We ran PBEsol on HSE06 geometries on a defect pair of a Hf atom occupying a La lattice site and a Sr atom occupying a La lattice site in A-lanthanum oxide (charge +1, spin 1/2, about C1 symmetry, nucleus: Hf with 5 O at 2.01 to 2.12 Å, part of the defect, 3.1 Å from the atom with the most spin) (remark: a lower, rearranged state exists; the isotropic part lacks core polarization) and found that its isotropic component of the ¹⁷⁷Hf hyperfine tensor is -10.8 MHz and its dipolar ¹⁷⁷Hf hyperfine coupling constant T (A∥ = a_iso + 2T) is -0.43 MHz.

When the reaction Sc(Me-amd)3* → Sc(CH3NC(CH3)NCH2)(Me-amd)2* + H* on Al/Sc-terminated Al3Sc(111) precovered with 2.5 CH3CH(CH2)CH3 per nm² (2.03 nm² cell, Me-amd: N,N'-dimethylacetamidinate) is calculated with RPBE//rev-vdW-DF2, the ETS relative to the gas-phase reactant is 3.59 eV and the transition-state destabilisation relative to the clean surface, both energies referenced to the gas (positive = less stable) is 2.18 eV.

When an O atom (bonded to 1 N at 1.22 Å and 1 In at 2.35 Å with an angle of 102°; bonded to the added N; 4.2 Å into the amorphous In2O3 from the interface) at an O vacancy with 2 N in place of 2 O beside it (charge +6; 1.3 Å into the amorphous In2O3 from the interface) in a stack of a-HfO2 on a-In2O3 is calculated with HSE (remark: one small model of the interface; includes a wider rearrangement of the stack; an unsure alignment; atoms move off their sites), the q_O (IAO, ground state) is -0.26 e.

When a defect pair of a C atom occupying an O lattice site and K in an interstitial position in alpha-quartz silica in P3221 (charge 0, spin 1/2, about C1 symmetry, nucleus: Si with 3 O at 1.61 to 1.65 Å and 1 C at 1.84 Å, part of the defect, 1.84 Å from the atom with the most spin) is calculated with PBEsol on HSE06 geometries (remark: the isotropic part lacks core polarization), the isotropic part of the ²⁹Si hyperfine tensor is 39.0 MHz and the ²⁹Si dipolar hyperfine coupling T (A∥ = a_iso + 2T) is -1.59 MHz.

When the bond-breaking step Si2H6* → SiH3SiH2* + H* on fluorine-precovered ruthenium (0001), 11.8 F nm⁻² (slab cell with a surface area of 1.02 nm²) is calculated with optB88-vdW//rev-vdW-DF2 (remark: the same calculation in rev-vdW-DF2 missed its lab check on clean surfaces' barriers; it may split as it lands; the barrier may be too high, as the path starts above the reactants' lowest state; an earlier saddle may be higher), the activation energy (Ea) relative to the adsorbed reactant state is 0.78 eV.

We ran PBEsol on HSE06 geometries on a defect pair of substitutional N and substitutional S in cubic diamond (carbon) (charge +2, spin 1/2, about C3v symmetry, nucleus: C with 4 C at 1.52 to 1.54 Å, 5.35 Å from the atom with the most spin, mean of 3 alike) and found that its ¹³C Fermi contact term a is 8.27 MHz, its anisotropic ¹³C HFC A_aniso (A∥ = A_iso + 2A_aniso) is 1.06 MHz and its Voronoi spin population of the atom is 0.008 electrons.

When a defect pair of a Hf atom occupying a Zr lattice site and a Si atom occupying a Zr lattice site in baddeleyite (zirconia) (charge -1, spin 1/2, about C1 symmetry, nucleus: O with 3 Zr at 2.08 to 2.14 Å, 2.84 Å from the atom with the most spin) is calculated with r2SCAN on HSE06 geometries (remark: in a test radical the isotropic part was over 25% off the all-electron value), the ¹⁷O A_iso is -41.6 MHz and the A_dip(¹⁷O) (A∥ = A_iso + 2A_dip) is -3.80 MHz.

We ran r²SCAN on an ordered alloy with O on 1 of 16 Ge sites in Ge in Fd-3m (neutral Ge15O cell of symmetry Imm2, in shear on (111) along [11-2], other stresses relaxed) (remark: the cell distorts with no load, and only one orientation of that was followed) and found that its strain normal to the shear plane at 21% shear strain is 0.4 %, its strain normal to the shear plane at 24.5% shear strain is 0.5 %, its strain normal to the shear plane at 28% shear strain is 0.3 % and its strain normal to the shear plane at 31.5% shear strain is 0.0 %.

When P-site-doped GaP (F-43m) with 7.7×10²⁰ Se atoms per cm³ (3.12% of that sublattice) (without spin-orbit coupling, periodic arrangement of neutral dopant atoms, undoped bulk r2SCAN cell dimensions) is calculated with LAK on r2SCAN geometries (remark: not checked against measurements), the doping-induced valence band edge shift (aligned at the host cores) is -0.060 eV, the VBM spectral weight is 99 %, the fraction of the valence band edge state on selenium is 1.7 %, the conduction-band shift ΔEc relative to the undoped crystal, aligned at the host cores is -0.062 eV, the spectral weight PKm(k) of the conduction band edge state is 89 % and the selenium character of the conduction band edge is 3.3 %.

When the reaction Ir(hfac)(CO)2* → Ir(CO)2* + hfac* on Ir(211) precovered with 2.2 Si per nm² (1.82 nm² cell, hfac: hexafluoroacetylacetonate) is calculated with r2SCAN+rVV10//rev-vdW-DF2 (remark: the same calculation in rev-vdW-DF2 missed its lab check on clean surfaces' barriers; the barrier may be too high, as the path starts above the reactants' lowest state; the saddle has no imaginary mode on a rigid slab; it binds differently on the clean surface), the transition-state destabilisation relative to the clean surface, both energies referenced to the gas (positive = less stable) is 1.22 eV.

We ran HISS on a Mg atom occupying a Cu lattice site in cuprite (cuprous oxide) (total magnetic moment 1 μB for q = 0 and 0 μB for q = -1, metastable configuration at q = -1) (remark: it has rearranged away from the named sites; one vibration describes it poorly; from an extrapolated curve; such values missed their lab check) and found that its Huang–Rhys S of the final charge state -1 after a vertical transition at the geometry of charge state 0 is 64.

When the transition state of the gas-phase ligand exchange Ir(acac)(cod) + AlCl3 → Ir(cod)Cl + Al(acac)Cl2 (singlet path, step 1 of 2; acac: acetylacetonate, cod: 1,5-cyclooctadiene) is calculated with ωB97X-D3(BJ), the absolute value of the imaginary frequency is 229 1/cm, the C–Al bond length for the shorter additional bond between the two reactants is 2.35 angstrom, the Mayer bond order of the shorter additional C-Al bond between the two reactants is 0.37, the C···Al separation in the longer of the additional bonds joining the reactants is 2.45 angstrom, the MBO(C–Al) for the longer additional inter-reactant bond is 0.14 and the sum of Hirshfeld charges on the atoms of the first reactant is 0.27 e.